Formula & Space group & Method & Result \\
\hline
ZnSiAsSb & Cc & r2SCAN & theoretical E_g 1.11 eV \\
ScZr3 & P-6m2 & HSE06 & Θ_D (elastic) 343.3 K \\